Calculated properties

second transition state in the aqueous cleavage of the Si-P bond of SiH2(OH)-PH2 (a cluster model of phosphorus-doped silicon) by HF2⁻ with NH4⁺, 3 further explicit waters, etchant at 1 mol/L, its parts already together, associative path; at this point: Si-P breaks and 2 H transfers by ωB97M-V/SMD//B3LYP-D4 -> Si-P Wiberg bond order (bond to the leaving group) 0.54, intrinsic atomic orbital partial charge on the central silicon atom 1.24 e, IAO charge on the leaving P -0.21 e
second transition state in the aqueous oxidation of the Si-P bond of SiH2(OH)-PH2 (a cluster model of phosphorus-doped silicon) by H2O2, 3 further explicit waters, etchant at 1 mol/L, multistep oxidation; at this point: 2 H transfers by ωB97M-V/SMD//B3LYP-D4 -> Si-P Wiberg bond order (bond to the leaving group) 0.92, intrinsic atomic orbital partial charge on the central silicon atom 1.00 e, IAO charge on the leaving P -0.21 e